Calculated properties

DFT (r2SCAN) run on Be2GaGeSiN5 (space group Cmc21) finished: mass density = 4.63 g/cc, energy relative to competing phases = 53 meV/atom, crystal binding energy relative to isolated atoms = 5.24 eV/atom